Task: estimate the GGA-PBEsol result for the band of the O-H stretch of weakly hydrogen-bonded OH bonded to two Al (the higher in wavenumber of 2 such; one mode per cell) at the reacting site after the step O-H* + SiMe2(NMe2)2 → O-SiMe2(NMe2)* + HNMe2 on hydroxyl-covered (0001) face of alpha-Al$_{2}$O$_{3}$ with 15.3 bridged OH groups/nm² (computational cell 1.4 nm² in area) (remark: not checked against measurements; the product may have lower forms; rough, from few k-points).
Answer: infrared intensity (per cell, summed over both in-plane directions) 14 km/mol

Task: estimate the GGA-PBEsol result for interstitial O at the coincidence interface of tetragonal MoSi2(110) with Ru(0001) (1 solute per 1.24 nm², 7:19 surface unit cell match, twist angle 4.2°, Ru strain 1.6% and 1.3%) (remark: the same calculation in r2SCAN missed its lab check; an idealized interface, with no sites tried inside the Ru; the conductor would break within itself first).
Answer: Rice-Wang change in the work of separation per solute atom (negative if embrittling) (solute on the MoSi2 fracture surface) -3.02 eV

Task: estimate the r2SCAN meta-GGA result for an O atom (bonded to 1 In, 1 Ga and 2 Zn; 3.62 Å from the defect) at interstitial H (charge +1; as a hydroxyl; nearest metals Zn at 2.4 Å, Zn at 2.5 Å, In at 2.6 Å, In at 2.8 Å and Ga at 3.3 Å) in a-InGaZnO$_{4}$ (cooling rate 3 K/ps) (remark: such values missed their lab check; a learned potential made the glass).
Answer: quadrupole coupling C_Q of ¹⁷O 3.05 MHz and field-gradient asymmetry η 0.83

Q: What does r²SCAN-D4//ωB97X-D3(BJ) give for the reactant complex of the gas-phase reaction Zr(N(CH3)2)4 + cyclo[NHSiH2NHSiH2] → Zr(NHSiH2NHSiH2N(CH3)2)(N(CH3)2)3 (singlet; second reactant: a molecular model of a silazane ring of two Si; surface modeled: silicon nitride) (remark: not checked against measurements; a structure keeps a stray imaginary mode)?
A: The enthalpy at 298 K relative to the separated reactants is -62.0 kJ/mol.

Q: What does ωB97M-V/C-PCM//B3LYP-D4 give for silicon–carbon bond cleavage by the F⁻ ion in water for SiC or SiCO modeled as the cluster SiF$_{3}$-CH(SiH$_{3}$)$_{2}$ (1 M etchant, 3 more waters treated explicitly, associative channel) (remark: this method missed its lab check; the change with temperature is unreliable)?
A: The log10 of the Eyring rate per bond in s⁻¹ (80 °C, 1 mol/L of etchant) is -4.5.

Q: What does r2SCAN meta-GGA give for an In atom (bonded to 5 O; 3.88 Å from the defect) at interstitial H (charge -1; as a hydroxyl; nearest metals Zn at 2.5 Å, In at 2.5 Å, In at 2.5 Å, In at 2.7 Å and Zn at 2.9 Å) in amorphous mixed oxide of indium, gallium and zinc in the atomic proportions 4:2:3 (remark: such values missed their lab check, which had only other elements; a learned potential made the glass; it may ionize in a larger cell; metals trap two of the electrons, and in HSE06 such forms are almost never as stable as charge +1)?
A: The quadrupole coupling C_Q of ¹¹⁵In is 223 MHz and the field-gradient asymmetry η is 0.80.

Task: estimate the rev-vdW-DF2 result for the P(CH$_{3}$)$_{2}$* fragmentation step giving PCH$_{3}$* + CH$_{3}$* on a θ-CuAl$_{2}$(001) slab terminated by Al.
Answer: P-C distance in the transition state (breaking bond) 2.26 Å, magnitude of the transition state's imaginary frequency (rigid slab) 457 cm-1, net Bader charge on the adsorbate in the transition state -1.34 e and zero-point correction to the forward barrier -0.09 eV

Q: What does r2SCAN meta-GGA give for Au substituting for W at the unstable stacking fault for 1/2[1$\bar{1}$1] slip on (110) in wolfram (Im$\bar{3}$m, #229) (remark: not checked against measurements; the reference site may not be converged)?
A: The segregation energy (on the site nearest the fault plane, negative if bound) is -1.308 eV and the change in the fault energy per 1% of sites (estimated for a dilute random solution) is -69.0 mJ/m².

Q: What does r²SCAN+rVV10 give for a free-standing β-Ga$_{2}$O$_{3}$ (010) slab (C2/m phase) with 10 cation layers (HF adsorbed on both surfaces at 3 per 69 Å² each, indexed to lattice parameters 12.2, 3.0 and 5.8 Å) (remark: not checked against measurements)?
A: The mean bond length of F bound to 1 cation (at the surface) is 1.77 Å, the mean Bader charge of F bound to 1 cation (at the surface) is -0.73 e, the mean bond length of O bound to 2 cations (at the surface) is 1.83 Å, the mean Bader charge of O bound to 2 cations (at the surface) is -1.23 e, the mean bond length of O bound to 3 cations (at the surface) is 1.91 Å and the mean Bader charge of O bound to 3 cations (at the surface) is -1.27 e.

Q: What does ωB97X-D3(BJ) give for the gas-phase reaction MoCl5 + B(OH)(OSiH3)2 → Mo(OB(OSiH3)2)Cl4 + HCl (second reactant: a molecular model of boron's hydroxyl; surface modeled: silica)?
A: The Mo-Cl distance (reacting bond in the first reactant) is 2.28 Å, the Mo-Cl Mayer bond order (reacting bond in the first reactant) is 1.13, the Hirshfeld charge on the Mo in the first reactant is 0.65 e, the H-O distance (reacting bond in the second reactant) is 0.96 Å and the H-O Mayer bond order (reacting bond in the second reactant) is 0.91.

Q: What does transition-state theory on HSE06-D3(BJ)//r²SCAN+rVV10 give for the reaction Ga (second layer) + Ge (top layer) → Ga (top layer) + Ge (second layer) (direct exchange between the top two layers; the two bonded atoms swap places directly, with no adatom or vacancy to help) on clean Ge(001)-(2×1) (slab model with a 2.56 nm² lateral cell) (remark: not checked against measurements; its electronic state is in doubt)?
A: The log10 of the rate constant of crossing the barrier in s⁻¹ (300 °C) is 2.9, the log10 of the rate constant of crossing the barrier in s⁻¹ (400 °C) is 4.5 and the log10 of the rate constant of crossing the barrier in s⁻¹ (500 °C) is 5.7.

Task: estimate the optB88-vdW//r²SCAN+rVV10 result for the reaction [C2H3O2]* + Hf(MeCp)2Me2 → Me* + [C2H3O2]Hf(MeCp)2Me (Hf(MeCp)2Me2 = dimethylbis(methylcyclopentadienyl)hafnium) at a full inhibitor layer of acetic acid (bound by AcOH + NH2* → C2H3O2* + NH3; 4.3 per nm²), less one molecule per cell, on amorphous Si$_{3}$N$_{4}$ with 4.3×10¹⁴ cm⁻² NH$_{2}$ and 4.3×10¹⁴ cm⁻² NH (1.16 nm² of surface per supercell) (remark: not checked against measurements; from a constrained structure, not a true saddle; its edge-sharing tetrahedra may be unusually reactive; one patch of a glass that a learned potential made; the slab has a lower form).
Answer: transition-state energy (relative to the separated reactants) 0.54 eV